First-principles data

- Ti substituting for Si at the coincidence interface of C54 TiSi2(001) with N-terminated TiN(111), one antisite atom in 1.38 nm², cells matched 7:19 at the surfaces, in-plane twist 4.2°, TiN strains -3.1% and -3.6%, abc setting ordered shortest to longest: r2SCAN (remark: not checked against measurements; an idealized interface, with no sites tried inside the TiN; the fracture surfaces are metastable; the host has moments that may be an artifact; the conductor would break within itself first) free-surface segregation energy from a substitutional site in bulk TiSi2 (negative if bound) (antisite atom on the TiN fracture surface) -5.26 eV